{"formula": "α-cristobalite SiO2(101) with 4.9 F per nm²", "case": "recoil ejection of SiF from the surface, kick along the outward normal to the group SiF as a whole, which has 3 Si-O bonds to the surface and whose Si lies 1.45 Å below the highest atom, 1.63 nm² cell at 0 K, one trajectory after a recoil of 24.24 eV", "xc": "r2SCAN molecular dynamics", "pull-back force on SiF at 61 fs [eV/Å]": 1.18, "pull-back force on SiF at 74.42 fs [eV/Å]": 0.92, "pull-back force on SiF at 89.19 fs [eV/Å]": 0.39}